First-principles data

| Formula | Case | Theory | Work function [eV] |
|---|---|---|---|
| Ca5Zn4Ge | (110) film, about 10 Å thick (on the ordered crystal's own axes), with Mg for the outermost Ca | DFT (PBEsol) | 3.7 |